DFT results

Formula  Symmetry  Case  Method  Result
Al1 Li1 Mo2 O8  P-1  -  DFT (r2SCAN)  band edge's slope at 300 K (valence edge at a fixed lattice) 0.92 meV/K; band edge's zero point shift (valence edge at a fixed lattice) 481 meV; band edge's shift at 300 K (valence edge at a fixed lattice) 674 meV
Al3 C3 Sc1  P6<sub>3</sub>/mmc  -  HSE06 + spin-orbit coupling  undoped conductivity over relaxation time (600 K) 0.0054 ×10¹⁸ per Ω m s; undoped conductivity over relaxation time (900 K) 0.11 ×10¹⁸ per Ω m s
Ba1 Cr2 K2 O8  R-3m  mobile holes (h⁺)  HSE06 + spin-orbit coupling  Seebeck coefficient at 900 K (doping 1e+18 per cm³) 831 μV/K; Seebeck coefficient at 900 K (doping 1e+19 per cm³) 632 μV/K; Seebeck coefficient at 900 K (doping 1e+20 per cm³) 435 μV/K; Seebeck coefficient at 900 K (doping 1e+21 per cm³) 243 μV/K
HoIrSi3  I4mm  -  hybrid DFT (HSE06)  undoped Seebeck coefficient (a, 300 K) 1 μV/K; undoped Seebeck coefficient (a, 600 K) 2 μV/K; undoped Seebeck coefficient (a, 900 K) 1 μV/K; undoped Seebeck coefficient (c, 300 K) 2 μV/K; undoped Seebeck coefficient (c, 600 K) 5 μV/K; undoped Seebeck coefficient (c, 900 K) 8 μV/K